DFT results

## Cr2Ir (Cmcm, No. 63), applied [100]–[010] shear of +3.38%
r²SCAN results
density of states within about 0.2 eV of the Fermi level: 1.028 states/eV per atom
energy relative to the unstrained cell: 6.288 meV/atom
shear stress: 4.766 GPa

## Ta2Ti2GeSi (P4mm, No. 99), at the lattice parameters of Ta2V2GeSi
PBEsol results
density of states within about 0.2 eV of the Fermi level: 0.561 states/eV per atom
Drude plasma energy (mean over directions): 4.278 eV
Drude plasma energy (in the basal plane): 4.760 eV
Drude plasma energy (along c): 3.095 eV
resistivity times mean free path, ρλ (mean over directions): 12.44 10⁻¹⁶ Ω m²
resistivity times mean free path, ρλ (in the basal plane): 10.04 10⁻¹⁶ Ω m²

## Ba2Al3Ge (P-6m2, No. 187)
TASK results
density of states within about 0.2 eV of the Fermi level: 0.449 states/eV per atom

## MoPdNi4 (F-43m, No. 216)
r²SCAN results
density of states within about 0.2 eV of the Fermi level: 0.878 states/eV per atom

## Hf5Cd (P4/mmm), +2% uniaxial strain along [100]
HSE06 results
density of states within about 0.2 eV of the Fermi level: 0.859 states/eV per atom
energy relative to the unstrained cell: 4.110 meV/atom
uniaxial stress, positive in tension: 2.527 GPa

## Cu2Sb-type MnGeAl (P4/nmm, No. 129)
PBEsol results
density of states within about 0.2 eV of the Fermi level: 0.566 states/eV per atom

## Ti3Pt2CoAl3 (P-62m, No. 189)
r²SCAN results
density of states within about 0.2 eV of the Fermi level: 0.427 states/eV per atom

## ZrPtNi4 (F-43m, No. 216), under 2.5 GPa
vdW-DF2 results
density of states within about 0.2 eV of the Fermi level: 1.133 states/eV per atom

## MnCo7 (Fm-3m)
HSE03 results
density of states within about 0.2 eV of the Fermi level: 0.383 states/eV per atom
spin polarisation near the Fermi level: -33.70 %
largest spin moment on one atom: 3.771 μB

## PdNi (Pm-3m, No. 221)
LDA results
density of states within about 0.2 eV of the Fermi level: 1.642 states/eV per atom
mean Fermi velocity: 3.087 10⁵ m/s
largest spin moment on one atom: 0.000 μB

## YPd4Ag (F-43m, No. 216)
MS2 results
density of states within about 0.2 eV of the Fermi level: 0.724 states/eV per atom

## Ca2Ni3As (R-3m, No. 166), at the lattice parameters of Ca2Rh3As
r²SCAN results
density of states within about 0.2 eV of the Fermi level: 0.619 states/eV per atom

## LiZrCu4 (F-43m)
LDA results
density of states within about 0.2 eV of the Fermi level: 0.598 states/eV per atom

## Y3Ge2 (R-3m)
optB88-vdW results
density of states within about 0.2 eV of the Fermi level: 1.368 states/eV per atom

## MoFeCoPb (F-43m)
r2SCAN-L results
density of states within about 0.2 eV of the Fermi level: 0.783 states/eV per atom
mean Fermi velocity: 2.012 10⁵ m/s
spin polarisation near the Fermi level: 90.40 %
largest spin moment on one atom: 1.390 μB

## TaNbZn2 (P4/mmm, No. 123)
TPSS results
density of states within about 0.2 eV of the Fermi level: 0.439 states/eV per atom

## Nb2Pt3 (I4/mmm, No. 139)
HSE06 results
density of states within about 0.2 eV of the Fermi level: 0.673 states/eV per atom

## HfNi4Cu (F-43m, No. 216), at the lattice parameters of TaNi4Cu
TM results
density of states within about 0.2 eV of the Fermi level: 0.583 states/eV per atom

## CaMgAu2 (P4/mmm)
vdW-DF results
density of states within about 0.2 eV of the Fermi level: 0.413 states/eV per atom
mean Fermi velocity: 8.165 10⁵ m/s

## PbSi3C3Sn (Pm, No. 6), +1% equibiaxial strain in (001)
HSE06 results
density of states within about 0.2 eV of the Fermi level: 0.230 states/eV per atom
energy relative to the unstrained cell: 2.323 meV/atom
mean in-plane stress, positive in tension: 2.453 GPa

## Zr4RhGe (I422, No. 97)
WC results
density of states within about 0.2 eV of the Fermi level: 1.025 states/eV per atom

## Heusler Fe2GaV
WC results
density of states within about 0.2 eV of the Fermi level: 0.143 states/eV per atom

## SrMgZn (P4/nmm, No. 129)
r²SCAN results
density of states within about 0.2 eV of the Fermi level: 0.651 states/eV per atom
Drude plasma energy (mean over directions): 5.008 eV
Drude plasma energy (in the basal plane): 5.864 eV
Drude plasma energy (along c): 2.546 eV
resistivity times mean free path, ρλ (mean over directions): 13.39 10⁻¹⁶ Ω m²
resistivity times mean free path, ρλ (in the basal plane): 9.758 10⁻¹⁶ Ω m²

## Mo3In (P4/mmm, No. 123)
SOGGA results
density of states within about 0.2 eV of the Fermi level: 0.672 states/eV per atom
mean Fermi velocity: 3.239 10⁵ m/s
shear modulus (Hill average): 81.00 GPa
Young's modulus (Hill average): 213.1 GPa
elastic constant C11: 274.3 GPa
elastic constant C12: 171.4 GPa